Relaxed structures from a DFT study of a Ga vacancy near the interface of pseudomorphic Al0.5Ga0.5N on GaN(0001)

They can include metastable forms and reference structures, such as a clean host or a free molecule. Learned potentials proposed many of the starting structures, and made any amorphous part.

A periodic cell (Al40Ga119N160, charge +1), relaxed in r2SCAN:
319
Lattice="12.7344 0 0 0 11.0283 0 0 0 25.6158" pbc="T T T"
N 9.535 1.844 0.677
N 12.687 1.802 0.737
N 6.327 1.927 0.716
N 8 4.63 0.66
N 11.191 4.588 0.733
N 0.072 7.288 0.698
N 3.245 7.304 0.722
N 6.403 7.402 0.663
N 9.591 7.365 0.721
N 1.616 10.118 0.738
N 7.955 10.148 0.726
N 11.154 10.082 0.683
N 4.744 10.192 0.693
N 3.047 2.108 0.844
N 1.77 4.343 0.846
Ga 11.097 0.886 1.344
Ga 7.935 0.965 1.343
Ga 9.557 3.677 1.334
Ga 6.33 3.809 1.255
Ga 4.87 6.352 1.257
Ga 7.986 6.462 1.319
Ga 0.013 9.159 1.339
Ga 6.351 9.232 1.332
Ga 9.55 9.201 1.348
Ga 1.528 0.923 1.39
Ga 4.745 1.02 1.363
N 3.008 3.571 1.398
Ga 12.726 3.606 1.391
Ga 1.676 6.368 1.367
Ga 11.174 6.429 1.356
Ga 3.208 9.182 1.353
N 3.044 3.595 2.986
N 6.319 3.684 3.22
N 4.76 6.398 3.222
N 1.53 0.877 3.32
N 4.738 0.92 3.291
N 7.923 0.922 3.29
N 11.098 0.895 3.297
N 12.671 3.64 3.321
N 9.511 3.666 3.287
N 1.581 6.403 3.295
N 7.944 6.432 3.273
N 11.127 6.42 3.303
N 3.17 9.17 3.296
N 6.339 9.185 3.283
N 9.527 9.185 3.297
N 12.712 9.161 3.291
Ga 4.71 4.563 3.807
Ga 3.121 1.798 3.879
Ga 6.337 1.849 3.905
Ga 9.517 1.83 3.935
Ga 1.527 4.562 3.881
Ga 7.919 4.597 3.904
Ga 11.093 4.586 3.942
Ga 3.181 7.328 3.908
Ga 6.348 7.337 3.902
Ga 9.533 7.347 3.929
Ga 12.717 7.331 3.936
Ga 1.566 10.068 3.941
Ga 4.755 10.101 3.929
Ga 7.934 10.106 3.925
Ga 11.12 10.089 3.938
Ga 12.679 1.804 3.958
N 3.151 1.839 5.832
N 1.574 4.569 5.834
N 4.717 4.566 5.784
N 6.34 1.836 5.857
N 9.524 1.828 5.885
N 12.703 1.819 5.898
N 7.923 4.585 5.859
N 11.112 4.585 5.889
N 3.168 7.336 5.859
N 6.339 7.337 5.857
N 9.529 7.342 5.881
N 12.718 7.335 5.884
N 1.573 10.09 5.888
N 4.752 10.103 5.876
N 7.935 10.101 5.878
N 11.123 10.094 5.889
Ga 1.568 0.905 6.514
Ga 4.748 0.918 6.497
Ga 7.929 0.912 6.516
Ga 11.111 0.903 6.533
Ga 3.154 3.661 6.506
Ga 6.325 3.672 6.486
Ga 9.516 3.667 6.519
Ga 12.708 3.663 6.514
Ga 1.578 6.413 6.5
Ga 4.751 6.405 6.486
Ga 7.934 6.423 6.508
Ga 11.12 6.424 6.526
Ga 3.167 9.173 6.518
Ga 6.344 9.177 6.511
Ga 9.526 9.18 6.524
Ga 12.714 9.174 6.529
N 6.34 3.673 8.447
N 4.759 6.415 8.446
N 1.578 0.911 8.468
N 4.753 0.915 8.453
N 7.936 0.913 8.471
N 11.122 0.91 8.481
N 3.166 3.667 8.454
N 9.528 3.669 8.471
N 12.719 3.67 8.468
N 1.578 6.419 8.456
N 7.941 6.426 8.462
N 11.126 6.426 8.478
N 3.169 9.177 8.47
N 6.349 9.18 8.464
N 9.532 9.183 8.478
N 12.719 9.181 8.478
Ga 3.168 1.831 9.107
Ga 6.344 1.835 9.102
Ga 9.53 1.832 9.113
Ga 12.718 1.83 9.111
Ga 1.577 4.587 9.108
Ga 4.755 4.586 9.107
Ga 7.936 4.589 9.103
Ga 11.123 4.587 9.112
Ga 3.17 7.337 9.103
Ga 6.349 7.342 9.101
Ga 9.531 7.344 9.114
Ga 12.723 7.342 9.11
Ga 1.578 10.1 9.113
Ga 4.761 10.104 9.103
Ga 7.939 10.102 9.112
Ga 11.127 10.1 9.118
N 3.176 1.837 11.06
N 6.353 1.836 11.062
N 9.542 1.836 11.066
N 12.724 1.833 11.069
N 1.586 4.592 11.061
N 4.762 4.59 11.063
N 7.948 4.592 11.059
N 11.131 4.589 11.069
N 3.174 7.345 11.062
N 6.357 7.349 11.057
N 9.538 7.346 11.071
N 12.73 7.348 11.064
N 1.582 10.104 11.069
N 4.768 10.109 11.058
N 7.946 10.105 11.07
N 11.136 10.106 11.07
Ga 1.585 0.917 11.702
Ga 4.765 0.915 11.71
Ga 7.949 0.918 11.7
Ga 11.132 0.915 11.713
Ga 3.173 3.672 11.712
Ga 6.358 3.674 11.7
Ga 9.538 3.673 11.711
Ga 12.727 3.673 11.702
Ga 1.584 6.428 11.712
Ga 4.768 6.43 11.7
Ga 7.946 6.428 11.71
Ga 11.136 6.43 11.702
Ga 3.178 9.187 11.698
Ga 6.355 9.185 11.709
Ga 9.542 9.188 11.704
Ga 12.726 9.185 11.713
N 1.623 0.939 13.657
N 4.743 0.902 13.678
N 7.988 0.94 13.655
N 11.111 0.903 13.681
N 0.032 3.696 13.657
N 3.152 3.659 13.679
N 6.397 3.696 13.655
N 9.519 3.66 13.679
N 1.561 6.416 13.68
N 7.926 6.417 13.678
N 4.806 6.453 13.655
N 11.175 6.453 13.657
N 3.215 9.209 13.654
N 6.334 9.173 13.678
N 9.581 9.21 13.658
N 12.704 9.173 13.681
Ga 0.002 1.841 14.278
Al 3.184 1.84 14.265
Ga 6.367 1.841 14.276
Al 9.551 1.84 14.263
Al 1.593 4.597 14.265
Ga 4.777 4.598 14.276
Al 7.959 4.597 14.263
Ga 11.145 4.597 14.276
Al 0.002 7.354 14.265
Ga 3.185 7.355 14.277
Al 6.367 7.354 14.263
Ga 9.553 7.354 14.275
Ga 1.594 10.112 14.278
Al 4.775 10.111 14.263
Ga 7.959 10.112 14.275
Al 11.144 10.111 14.264
N 3.157 1.825 16.164
N 9.525 1.824 16.163
N 0.038 1.861 16.241
N 6.402 1.861 16.238
N 1.567 4.581 16.164
N 4.812 4.619 16.239
N 7.934 4.581 16.162
N 11.182 4.617 16.239
N 6.34 7.34 16.162
N 12.711 7.338 16.164
N 3.219 7.376 16.24
N 9.589 7.374 16.238
N 1.629 10.133 16.242
N 4.747 10.097 16.163
N 7.994 10.133 16.238
N 11.119 10.096 16.164
Al 1.604 0.928 16.808
Ga 4.773 0.922 16.809
Al 7.97 0.929 16.802
Ga 11.144 0.921 16.808
Al 0.015 3.684 16.807
Ga 3.184 3.678 16.809
Al 6.38 3.685 16.802
Ga 9.553 3.678 16.806
Ga 1.593 6.433 16.811
Al 4.787 6.444 16.803
Ga 7.959 6.435 16.805
Al 11.157 6.441 16.805
Ga 0.001 9.191 16.81
Al 3.195 9.199 16.809
Ga 6.365 9.194 16.806
Al 9.563 9.199 16.801
N 1.642 0.951 18.71
N 8.005 0.952 18.702
N 0.055 3.704 18.708
N 6.418 3.706 18.701
N 4.823 6.466 18.703
N 11.197 6.462 18.705
N 3.23 9.22 18.71
N 9.6 9.221 18.699
N 4.753 0.914 18.776
N 11.127 0.91 18.775
N 3.168 3.668 18.775
N 9.537 3.668 18.772
N 1.577 6.42 18.778
N 7.941 6.426 18.769
N 6.345 9.186 18.772
N 12.72 9.179 18.777
Al 9.561 1.845 19.335
Ga 0.024 1.853 19.35
Al 3.192 1.851 19.349
Ga 6.385 1.853 19.341
Al 1.608 4.6 19.348
Ga 4.8 4.612 19.334
Al 7.973 4.604 19.334
Ga 11.172 4.607 19.343
Al 0.016 7.357 19.345
Ga 3.204 7.365 19.346
Al 6.378 7.364 19.334
Ga 9.576 7.367 19.333
Ga 1.613 10.127 19.349
Al 4.782 10.122 19.344
Ga 7.98 10.125 19.334
Al 11.155 10.115 19.338
N 9.534 1.829 21.232
N 7.95 4.589 21.231
N 12.733 7.337 21.247
N 6.353 7.353 21.232
N 4.752 10.115 21.245
N 11.13 10.097 21.235
N 3.165 1.848 21.254
N 0.054 1.869 21.325
N 6.407 1.873 21.315
N 1.593 4.579 21.253
N 4.836 4.634 21.301
N 11.21 4.621 21.314
N 3.233 7.38 21.321
N 9.611 7.383 21.299
N 1.642 10.15 21.322
N 8.008 10.143 21.3
Al 1.622 0.944 21.897
Ga 4.771 0.94 21.889
Al 7.978 0.937 21.865
Ga 11.151 0.922 21.867
Al 0.042 3.69 21.895
Ga 3.225 3.701 21.89
Al 6.395 3.702 21.867
Ga 9.571 3.683 21.861
Ga 1.609 6.424 21.892
Ga 7.976 6.447 21.856
Al 11.173 6.446 21.872
Al 4.808 6.45 21.869
Ga 0.013 9.194 21.875
Al 3.205 9.207 21.877
Ga 6.374 9.21 21.864
Al 9.573 9.206 21.864
N 11.122 0.902 23.83
N 1.667 0.978 23.814
N 8.002 0.963 23.763
N 0.102 3.707 23.811
N 6.445 3.728 23.768
N 9.559 3.669 23.824
N 7.956 6.441 23.815
N 4.854 6.482 23.77
N 11.212 6.462 23.77
N 3.236 9.223 23.777
N 6.34 9.213 23.828
N 9.601 9.227 23.762
N 12.729 9.169 23.843
N 4.725 0.949 23.876
N 3.25 3.713 23.881
N 1.598 6.38 23.88
Ga 0.007 1.84 24.406
Al 9.562 1.849 24.395
Ga 6.385 1.871 24.382
Al 8.008 4.623 24.383
Ga 11.188 4.607 24.396
Al 0.036 7.339 24.413
Ga 3.22 7.364 24.388
Al 6.406 7.394 24.384
Ga 9.588 7.372 24.385
Ga 1.618 10.127 24.4
Al 4.776 10.145 24.408
Ga 7.98 10.137 24.388
Al 11.158 10.107 24.401
Al 3.19 1.928 24.459
Al 1.679 4.558 24.46
Ga 4.878 4.659 24.487

A periodic cell (Al40Ga119N160, charge -3), relaxed in r2SCAN:
319
Lattice="12.7344 0 0 0 11.0283 0 0 0 25.6158" pbc="T T T"
N 3.18 1.641 0.622
N 1.419 4.697 0.622
N 6.376 1.834 0.736
N 9.547 1.832 0.693
N 12.727 1.835 0.737
N 7.982 4.581 0.698
N 11.117 4.581 0.749
N 4.912 4.681 0.694
N 9.552 7.35 0.744
N 3.183 7.369 0.737
N 6.386 7.379 0.698
N 12.71 7.38 0.7
N 1.565 10.092 0.749
N 4.801 10.088 0.7
N 7.97 10.118 0.741
N 11.129 10.117 0.694
Ga 4.731 0.949 1.332
Ga 11.144 0.925 1.344
Ga 1.634 0.956 1.346
Ga 0.059 3.695 1.346
Ga 6.322 3.693 1.345
Ga 9.542 3.672 1.349
Ga 1.597 6.387 1.33
Ga 4.768 6.399 1.344
Ga 7.939 6.414 1.334
Ga 11.161 6.42 1.347
Ga 3.188 9.205 1.345
Ga 6.367 9.187 1.348
Ga 12.721 9.187 1.348
Ga 7.955 0.931 1.356
Ga 9.556 9.19 1.355
N 1.584 0.913 3.321
N 4.781 0.911 3.312
N 7.962 0.921 3.321
N 11.137 0.919 3.314
N 6.378 3.675 3.319
N 9.547 3.672 3.319
N 12.726 3.675 3.321
N 1.584 6.446 3.311
N 4.781 6.449 3.318
N 7.958 6.43 3.309
N 11.142 6.432 3.317
N 3.184 9.195 3.317
N 6.373 9.191 3.318
N 9.552 9.191 3.319
N 12.723 9.191 3.319
N 3.181 3.676 3.56
Ga 0.01 1.845 3.925
Ga 6.353 1.845 3.925
Ga 9.551 1.84 3.936
Ga 3.184 1.868 3.895
Ga 1.617 4.585 3.895
Ga 4.748 4.583 3.887
Ga 7.951 4.59 3.93
Ga 11.148 4.589 3.926
Ga 0.006 7.349 3.928
Ga 3.182 7.346 3.919
Ga 6.362 7.35 3.928
Ga 9.549 7.346 3.925
Ga 1.591 10.116 3.923
Ga 4.774 10.117 3.927
Ga 7.956 10.112 3.932
Ga 11.143 10.114 3.936
N 3.183 1.8 5.924
N 6.368 1.838 5.906
N 9.55 1.838 5.907
N 12.731 1.838 5.906
N 1.558 4.616 5.924
N 4.807 4.615 5.921
N 7.965 4.596 5.906
N 11.135 4.596 5.904
N 3.182 7.354 5.903
N 6.374 7.358 5.904
N 9.549 7.354 5.9
N 12.726 7.358 5.904
N 1.586 10.102 5.903
N 4.779 10.103 5.904
N 7.961 10.112 5.904
N 11.138 10.113 5.907
Ga 3.183 3.677 6.414
Ga 1.594 0.916 6.517
Ga 4.771 0.916 6.518
Ga 7.954 0.923 6.519
Ga 11.145 0.923 6.52
Ga -0.001 3.681 6.518
Ga 6.364 3.681 6.518
Ga 9.55 3.679 6.518
Ga 1.588 6.433 6.517
Ga 4.777 6.433 6.516
Ga 7.957 6.432 6.516
Ga 11.142 6.431 6.515
Ga 3.182 9.189 6.513
Ga 6.367 9.19 6.517
Ga 9.549 9.19 6.519
Ga 12.733 9.19 6.517
N 1.583 0.916 8.497
N 4.781 0.916 8.495
N 7.959 0.918 8.493
N 11.139 0.918 8.491
N 3.182 3.677 8.453
N 6.372 3.673 8.497
N 9.549 3.676 8.491
N 12.726 3.673 8.497
N 1.59 6.441 8.494
N 4.774 6.441 8.496
N 7.959 6.434 8.489
N 11.14 6.433 8.491
N 3.182 9.193 8.491
N 6.368 9.191 8.489
N 9.549 9.189 8.491
N 12.73 9.191 8.489
Ga 3.183 1.849 9.082
Ga 6.365 1.838 9.11
Ga 9.55 1.84 9.108
Ga 12.731 1.838 9.11
Ga 1.601 4.592 9.083
Ga 4.764 4.591 9.085
Ga 7.958 4.595 9.108
Ga 11.141 4.594 9.11
Ga 0 7.353 9.107
Ga 3.181 7.354 9.108
Ga 6.366 7.353 9.107
Ga 9.548 7.351 9.109
Ga 1.589 10.11 9.109
Ga 4.775 10.111 9.106
Ga 7.956 10.109 9.11
Ga 11.142 10.11 9.107
N 3.184 1.84 11.061
N 6.365 1.836 11.08
N 9.551 1.84 11.074
N 12.729 1.836 11.08
N 1.593 4.596 11.061
N 4.771 4.594 11.067
N 7.961 4.598 11.074
N 11.137 4.595 11.08
N 3.18 7.352 11.079
N 6.37 7.354 11.073
N 9.547 7.352 11.078
N 12.733 7.354 11.073
N 1.587 10.107 11.079
N 4.776 10.109 11.073
N 7.956 10.108 11.079
N 11.142 10.111 11.073
Ga 1.594 0.922 11.69
Ga 4.769 0.92 11.7
Ga 7.959 0.92 11.698
Ga 11.139 0.918 11.708
Ga 0.003 3.679 11.69
Ga 3.18 3.676 11.696
Ga 6.364 3.679 11.691
Ga 9.547 3.676 11.708
Ga 1.588 6.43 11.7
Ga 4.775 6.432 11.69
Ga 7.956 6.433 11.708
Ga 11.142 6.435 11.697
Ga 3.183 9.191 11.696
Ga 6.363 9.19 11.707
Ga 9.55 9.191 11.697
Ga 12.731 9.19 11.707
N 1.623 0.938 13.649
N 0.03 3.696 13.65
N 4.806 6.452 13.649
N 4.742 0.902 13.674
N 7.99 0.938 13.655
N 11.109 0.901 13.678
N 3.151 3.659 13.671
N 6.398 3.696 13.65
N 9.518 3.658 13.678
N 1.559 6.416 13.674
N 7.927 6.416 13.678
N 11.172 6.453 13.654
N 3.214 9.21 13.653
N 6.335 9.173 13.678
N 9.581 9.209 13.654
N 12.701 9.173 13.678
Ga 0.001 1.84 14.266
Al 3.183 1.84 14.253
Ga 6.366 1.84 14.267
Al 9.55 1.839 14.258
Al 1.591 4.596 14.253
Ga 4.775 4.596 14.265
Al 7.957 4.596 14.257
Ga 11.143 4.596 14.269
Al -0.001 7.353 14.256
Ga 3.184 7.353 14.266
Al 6.366 7.353 14.256
Ga 9.551 7.354 14.271
Ga 1.592 10.112 14.267
Al 4.774 10.111 14.255
Ga 7.959 10.11 14.271
Al 11.141 10.11 14.259
N 3.149 1.819 16.145
N 1.557 4.577 16.146
N 7.925 4.577 16.149
N 6.333 7.334 16.149
N 12.7 7.334 16.149
N 4.742 10.091 16.147
N 9.516 1.82 16.15
N 0.028 1.856 16.223
N 6.396 1.856 16.223
N 4.804 4.614 16.221
N 11.171 4.614 16.225
N 3.212 7.37 16.222
N 9.579 7.371 16.227
N 1.62 10.127 16.223
N 7.988 10.127 16.227
N 11.107 10.09 16.151
Al 1.596 0.923 16.794
Ga 4.766 0.915 16.801
Al 7.963 0.922 16.798
Ga 11.133 0.915 16.803
Al 0.004 3.68 16.795
Ga 3.174 3.672 16.799
Al 6.37 3.68 16.795
Ga 9.541 3.672 16.804
Ga 1.583 6.429 16.801
Al 4.779 6.437 16.795
Ga 7.949 6.429 16.805
Al 11.146 6.437 16.798
Al 3.187 9.194 16.794
Ga 6.357 9.186 16.804
Al 9.554 9.193 16.801
Ga 12.725 9.186 16.804
N 1.626 0.94 18.678
N 4.743 0.901 18.749
N 7.995 0.939 18.683
N 0.033 3.698 18.679
N 3.15 3.659 18.746
N 6.402 3.698 18.68
N 1.558 6.417 18.75
N 4.811 6.456 18.679
N 11.176 6.455 18.684
N 3.218 9.213 18.678
N 9.585 9.21 18.688
N 11.107 0.899 18.753
N 9.517 3.657 18.753
N 7.926 6.415 18.755
N 6.334 9.172 18.753
N 12.7 9.173 18.753
Ga 0.007 1.843 19.336
Al 3.178 1.837 19.334
Ga 6.374 1.845 19.338
Al 9.544 1.836 19.34
Al 1.587 4.593 19.335
Ga 4.781 4.601 19.341
Al 7.952 4.593 19.339
Ga 11.15 4.601 19.342
Al 6.36 7.35 19.339
Ga 3.192 7.36 19.339
Ga 9.558 7.356 19.347
Al 12.728 7.35 19.339
Ga 1.6 10.115 19.34
Al 4.768 10.107 19.337
Ga 7.965 10.115 19.345
Al 11.137 10.107 19.341
N 3.147 1.817 21.207
N 9.514 1.818 21.22
N 1.554 4.577 21.208
N 7.923 4.576 21.217
N 6.332 7.333 21.218
N 12.694 7.333 21.216
N 4.739 10.088 21.214
N 11.105 10.088 21.223
N 0.028 1.856 21.276
N 6.402 1.857 21.278
N 4.806 4.616 21.279
N 11.171 4.615 21.286
N 3.216 7.377 21.279
N 9.581 7.37 21.296
N 1.622 10.127 21.284
N 7.99 10.128 21.293
Al 1.596 0.925 21.873
Ga 4.764 0.918 21.878
Al 7.961 0.925 21.881
Ga 11.135 0.916 21.883
Al 0.007 3.679 21.873
Ga 3.172 3.672 21.893
Al 6.367 3.68 21.881
Ga 9.54 3.673 21.887
Ga 1.585 6.428 21.879
Al 4.776 6.436 21.882
Ga 7.944 6.425 21.887
Al 11.15 6.435 21.885
Al 3.188 9.197 21.884
Ga 6.351 9.184 21.886
Al 9.555 9.193 21.883
Ga 12.728 9.184 21.888
N 1.612 0.941 23.739
N 0.028 3.687 23.74
N 6.407 3.689 23.746
N 4.804 6.468 23.747
N 4.754 0.902 23.802
N 7.998 0.937 23.763
N 11.104 0.896 23.826
N 3.143 3.656 23.81
N 9.516 3.655 23.827
N 1.563 6.429 23.803
N 7.92 6.41 23.831
N 11.181 6.45 23.768
N 3.218 9.225 23.765
N 6.331 9.172 23.827
N 9.585 9.207 23.767
N 12.698 9.171 23.828
Ga 0.015 1.848 24.412
Ga 6.362 1.849 24.41
Al 9.546 1.837 24.416
Al 7.94 4.583 24.428
Ga 11.165 4.587 24.428
Al 0.008 7.343 24.431
Al 6.348 7.343 24.429
Ga 9.556 7.346 24.415
Ga 3.189 7.357 24.413
Ga 1.6 10.133 24.427
Al 4.767 10.125 24.43
Ga 7.959 10.112 24.411
Al 11.141 10.106 24.417
Al 3.176 1.844 24.456
Al 1.593 4.591 24.457
Ga 4.757 4.59 24.473

A periodic cell (Al40Ga119N160, charge -2, net moment 1 μB), relaxed in r2SCAN:
319
Lattice="12.7344 0 0 0 11.0283 0 0 0 25.6158" pbc="T T T"
N 3.194 1.667 0.62
N 1.438 4.699 0.619
N 6.374 1.823 0.731
N 9.542 1.832 0.688
N 12.729 1.841 0.73
N 7.95 4.582 0.691
N 11.114 4.585 0.741
N 4.971 4.711 0.656
N 6.367 7.348 0.691
N 9.543 7.348 0.737
N 3.172 7.369 0.731
N 12.707 7.384 0.693
N 1.567 10.104 0.741
N 4.796 10.08 0.693
N 7.962 10.103 0.733
N 11.126 10.119 0.688
Ga 4.73 0.932 1.335
Ga 11.146 0.928 1.341
Ga 1.638 0.969 1.342
Ga 0.061 3.696 1.343
Ga 9.543 3.667 1.346
Ga 1.579 6.399 1.334
Ga 7.945 6.418 1.343
Ga 11.156 6.425 1.345
Ga 3.178 9.213 1.346
Ga 6.36 9.182 1.347
Ga 12.72 9.195 1.346
Ga 7.96 0.915 1.356
Ga 6.369 3.638 1.381
Ga 4.745 6.464 1.377
Ga 9.557 9.19 1.353
N 1.591 0.921 3.313
N 4.782 0.91 3.308
N 7.962 0.919 3.315
N 11.139 0.922 3.307
N 6.377 3.674 3.323
N 9.546 3.674 3.31
N 12.732 3.68 3.312
N 1.584 6.448 3.307
N 4.778 6.447 3.321
N 7.956 6.43 3.307
N 11.141 6.435 3.31
N 3.184 9.195 3.312
N 6.371 9.187 3.311
N 9.552 9.191 3.313
N 12.725 9.195 3.312
N 3.198 3.688 3.48
Ga 0.012 1.848 3.923
Ga 6.355 1.835 3.935
Ga 9.552 1.84 3.936
Ga 3.188 1.881 3.891
Ga 1.629 4.584 3.89
Ga 4.749 4.584 3.921
Ga 7.958 4.592 3.94
Ga 11.152 4.591 3.924
Ga 9.551 7.349 3.929
Ga 0.004 7.353 3.93
Ga 3.172 7.352 3.931
Ga 6.365 7.352 3.94
Ga 1.591 10.123 3.923
Ga 4.773 10.116 3.93
Ga 7.957 10.11 3.933
Ga 11.144 10.116 3.935
N 3.185 1.815 5.912
N 6.369 1.839 5.904
N 9.55 1.84 5.902
N 12.732 1.84 5.898
N 1.57 4.611 5.911
N 4.804 4.614 5.924
N 7.964 4.597 5.904
N 11.137 4.597 5.896
N 3.183 7.355 5.902
N 6.372 7.358 5.904
N 9.549 7.354 5.897
N 12.728 7.359 5.9
N 1.588 10.107 5.897
N 4.779 10.106 5.901
N 7.96 10.112 5.9
N 11.139 10.114 5.901
Ga 1.596 0.921 6.515
Ga 4.769 0.92 6.519
Ga 7.957 0.922 6.523
Ga 11.146 0.925 6.52
Ga 0.003 3.682 6.515
Ga 3.183 3.679 6.453
Ga 6.367 3.68 6.527
Ga 9.553 3.679 6.521
Ga 1.588 6.432 6.518
Ga 4.776 6.436 6.526
Ga 7.959 6.434 6.522
Ga 11.143 6.433 6.517
Ga 0 9.193 6.518
Ga 3.181 9.192 6.517
Ga 6.367 9.193 6.522
Ga 9.55 9.192 6.521
N 1.586 0.919 8.49
N 4.779 0.918 8.49
N 7.96 0.919 8.49
N 11.14 0.92 8.486
N 3.183 3.679 8.463
N 6.371 3.675 8.497
N 9.55 3.678 8.487
N 12.729 3.676 8.491
N 1.59 6.441 8.489
N 4.774 6.442 8.496
N 7.959 6.435 8.488
N 11.14 6.435 8.487
N 3.182 9.194 8.488
N 6.368 9.192 8.488
N 9.549 9.191 8.489
N 12.731 9.193 8.485
Ga 3.183 1.848 9.091
Ga 6.365 1.838 9.113
Ga 9.551 1.841 9.11
Ga 12.732 1.84 9.11
Ga 1.598 4.595 9.091
Ga 4.767 4.593 9.096
Ga 7.96 4.597 9.112
Ga 11.142 4.596 9.111
Ga 0 7.355 9.108
Ga 3.18 7.356 9.111
Ga 6.367 7.355 9.112
Ga 9.549 7.352 9.112
Ga 1.589 10.112 9.11
Ga 4.775 10.112 9.109
Ga 7.957 10.11 9.113
Ga 11.143 10.112 9.108
N 3.184 1.841 11.063
N 6.364 1.837 11.08
N 9.551 1.841 11.072
N 12.729 1.838 11.077
N 1.592 4.598 11.063
N 4.771 4.595 11.071
N 7.961 4.599 11.074
N 11.137 4.596 11.078
N 3.179 7.353 11.078
N 6.369 7.356 11.074
N 9.546 7.353 11.077
N 12.733 7.355 11.071
N 1.587 10.109 11.077
N 4.776 10.111 11.072
N 7.955 10.109 11.078
N 11.142 10.112 11.071
Ga 1.593 0.923 11.692
Ga 4.769 0.92 11.704
Ga 7.959 0.922 11.699
Ga 11.139 0.92 11.709
Ga 0.002 3.679 11.693
Ga 3.179 3.676 11.7
Ga 6.365 3.679 11.694
Ga 9.547 3.677 11.71
Ga 1.588 6.431 11.703
Ga 4.774 6.434 11.694
Ga 7.956 6.434 11.71
Ga 11.142 6.436 11.698
Ga 3.183 9.193 11.697
Ga 6.363 9.191 11.709
Ga 9.55 9.193 11.698
Ga 12.73 9.191 11.708
N 1.621 0.939 13.65
N 4.742 0.903 13.675
N 7.989 0.938 13.655
N 11.109 0.902 13.678
N 0.029 3.696 13.651
N 3.15 3.66 13.674
N 6.397 3.696 13.652
N 9.517 3.659 13.679
N 1.558 6.417 13.675
N 7.926 6.417 13.679
N 4.805 6.453 13.652
N 11.171 6.453 13.654
N 3.213 9.21 13.654
N 6.334 9.174 13.679
N 9.58 9.21 13.654
N 12.7 9.174 13.677
Ga -0.001 1.841 14.267
Al 3.182 1.84 14.254
Ga 6.366 1.841 14.268
Al 9.549 1.839 14.258
Al 1.59 4.597 14.254
Ga 4.774 4.597 14.267
Al 7.957 4.596 14.258
Ga 11.142 4.597 14.269
Ga 3.183 7.354 14.267
Al 6.365 7.353 14.257
Ga 9.55 7.354 14.271
Al 12.733 7.354 14.256
Ga 1.591 10.112 14.267
Al 4.774 10.111 14.256
Ga 7.958 10.111 14.271
Al 11.14 10.111 14.258
N 3.148 1.82 16.148
N 1.556 4.577 16.148
N 4.741 10.091 16.149
N 9.515 1.82 16.151
N 0.027 1.857 16.224
N 6.395 1.857 16.226
N 4.803 4.614 16.224
N 7.924 4.578 16.151
N 11.169 4.614 16.226
N 6.332 7.334 16.151
N 12.698 7.335 16.15
N 3.211 7.371 16.224
N 9.578 7.371 16.228
N 1.618 10.128 16.224
N 7.987 10.127 16.228
N 11.106 10.091 16.152
Al 1.594 0.923 16.792
Ga 4.765 0.916 16.799
Al 7.961 0.923 16.796
Ga 11.132 0.915 16.801
Al 0.002 3.68 16.793
Ga 3.173 3.673 16.797
Al 6.369 3.681 16.795
Ga 9.54 3.672 16.802
Ga 1.581 6.43 16.799
Al 4.777 6.437 16.794
Ga 7.948 6.43 16.802
Al 11.144 6.437 16.796
Al 3.185 9.194 16.792
Ga 6.357 9.187 16.802
Al 9.553 9.194 16.799
Ga 12.724 9.187 16.801
N 1.624 0.94 18.679
N 7.993 0.939 18.684
N 0.031 3.698 18.68
N 3.148 3.659 18.749
N 6.4 3.698 18.683
N 4.808 6.455 18.683
N 11.174 6.455 18.684
N 3.216 9.213 18.679
N 9.583 9.211 18.688
N 4.741 0.901 18.751
N 11.106 0.9 18.753
N 9.515 3.658 18.755
N 1.556 6.417 18.751
N 7.924 6.415 18.757
N 6.333 9.172 18.755
N 12.698 9.173 18.753
Ga 0.005 1.843 19.331
Al 3.175 1.836 19.328
Ga 6.373 1.843 19.332
Al 9.543 1.836 19.335
Al 1.583 4.594 19.329
Ga 4.779 4.601 19.334
Al 7.951 4.593 19.334
Ga 11.147 4.601 19.336
Ga 3.189 7.361 19.333
Al 6.359 7.35 19.334
Ga 9.556 7.357 19.34
Al 12.726 7.351 19.333
Ga 1.597 10.115 19.334
Al 4.767 10.107 19.331
Ga 7.964 10.114 19.339
Al 11.135 10.107 19.336
N 3.144 1.816 21.207
N 9.512 1.818 21.22
N 1.55 4.577 21.208
N 7.921 4.575 21.219
N 6.33 7.332 21.219
N 12.692 7.334 21.215
N 4.737 10.087 21.213
N 11.103 10.089 21.221
N 0.026 1.856 21.276
N 6.4 1.857 21.28
N 4.803 4.614 21.283
N 11.168 4.615 21.285
N 3.214 7.376 21.28
N 9.579 7.37 21.294
N 1.62 10.127 21.283
N 7.987 10.127 21.292
Al 1.592 0.924 21.866
Ga 4.763 0.915 21.868
Al 7.96 0.923 21.873
Ga 11.133 0.916 21.875
Al 0.002 3.679 21.866
Ga 3.163 3.668 21.872
Al 6.367 3.677 21.866
Ga 9.539 3.672 21.877
Ga 1.58 6.43 21.869
Al 4.773 6.438 21.867
Ga 7.944 6.427 21.876
Al 11.148 6.435 21.877
Al 3.185 9.197 21.875
Ga 6.351 9.186 21.876
Al 9.554 9.193 21.875
Ga 12.725 9.185 21.878
N 1.613 0.942 23.737
N 0.025 3.689 23.738
N 6.397 3.692 23.748
N 4.801 6.457 23.749
N 4.752 0.898 23.798
N 7.993 0.937 23.76
N 11.102 0.898 23.823
N 3.137 3.654 23.806
N 9.51 3.655 23.825
N 1.558 6.429 23.799
N 7.918 6.409 23.828
N 11.177 6.451 23.764
N 3.216 9.221 23.761
N 6.328 9.167 23.824
N 9.583 9.207 23.763
N 12.695 9.173 23.823
Ga 0.011 1.848 24.404
Al 3.176 1.834 24.445
Ga 6.361 1.838 24.4
Al 9.544 1.835 24.409
Al 1.58 4.598 24.443
Ga 4.743 4.582 24.376
Al 7.942 4.585 24.411
Ga 11.16 4.59 24.416
Al 0.002 7.348 24.421
Al 6.35 7.344 24.412
Ga 9.555 7.348 24.405
Ga 3.178 7.36 24.402
Ga 1.594 10.132 24.417
Al 4.765 10.119 24.42
Ga 7.958 10.109 24.401
Al 11.138 10.108 24.41
